an isolated pair of neutral Pt atoms, lowest electronic state found, relative to the separate atoms | scalar-relativistic r²SCAN (remark: not checked against measurements) | potential energy of interaction with the atoms 0.45 Å apart: 7965.0 eV | potential energy of interaction with the atoms 0.5 Å apart: 5531.1 eV | potential energy of interaction with the atoms 0.6 Å apart: 2843.8 eV | potential energy of interaction with the atoms 0.7 Å apart: 1577.5 eV | potential energy of interaction with the atoms 0.8 Å apart: 911.3 eV | potential energy of interaction with the atoms 0.9 Å apart: 541.0 eV